{"compound": "CrSCl", "system": "two-dimensional structure", "method": "LAK", "remark": "doubtful", "ionization potential [eV]": 7.2}
{"compound": "SnHgSe2", "system": "two-dimensional structure, two layers, parallel, Se over Se", "method": "rVV10", "remark": "doubtful", "ionization potential [eV]": 4.9}
{"compound": "WSTe", "system": "sheet", "method": "rev-vdW-DF2", "remark": "doubtful", "ionization potential [eV]": 4.6}
{"compound": "GaTeSiAs", "system": "two-dimensional structure", "method": "PBEsol+D3(BJ)", "remark": "doubtful", "ionization potential [eV]": 5.2}